Computed values

Mn3GaN (Pm-3m)
functional: r²SCAN
bulk modulus B_0: 110 GPa